| Formula | System | Method | Remark | Quadrupole coupling eQVzz/h of ¹⁴N [MHz] | Net spin on the atom (in its Voronoi cell) [electrons] |
|---|---|---|---|---|---|
| hexagonal BN | pair made of substitutional Al on the B site and a N-on-B antisite defect, at the measured lattice, charge +1, spin 1/2, about C1 symmetry, nucleus: N with 1 N at 1.40 Å and 2 B at 1.47 to 1.52 Å, 1.4 Å from the atom with the most spin | r2SCAN on HSE06 geometries | - | 5.66 | 0.087 |
| alpha-GaN | substitutional Hg on the Ga site, charge 0, spin 1/2, about Cs symmetry, nucleus: N with 3 Ga at 1.94 to 1.95 Å and 1 Hg at 2.32 Å, with the most spin | r2SCAN on HSE06 geometries | - | 3.23 | 0.473 |
| wurtzite AlN | pair made of substitutional C on the N site and substitutional Ti on the Al site, charge +1, spin 1/2, about C3v symmetry, nucleus: N with 4 Al at 1.89 to 1.93 Å, 5.04 Å from the atom with the most spin | r2SCAN on HSE06 geometries | - | 0.25 | 0.006 |
| beta-Si3N4 | substitutional Hg on the Si site, charge -3, spin 1/2, about Cs symmetry, nucleus: N with 2 Si at 1.64 Å and 1 Hg at 2.42 Å, 2.42 Å from the atom with the most spin, mean of 2 alike | r2SCAN on HSE06 geometries | this charge is never the stable one | -1.61 | 0.037 |